Calculated properties

Calculations on Ta2V3Ni in No. 166 with DFT-r2SCAN yield an a-axis lattice constant of 4.902 Å, a c of 12.41 Å, a mass per unit volume of 11.06 g cm⁻³ and an avg. NN distance rNN of 2.600 Å.
Calculations on SrMnCoP2 in No. 119 with MS-B86bl yield an electronic density of states near the Fermi level (within about 0.2 eV) of 0.500 states/eV per atom.
Calculations on In2GaAlP4 in No. 156 with DFT-HSE06 yield a lowest ω_opt(Γ) (< 0 if imaginary) of 50.59 cm^-1.
Calculations on MoRuIrO6 in No. 156 (-0.5% biaxial strain parallel to (0001)) with revTPSS yield a net magnetization of 0.21 μ_B/atom.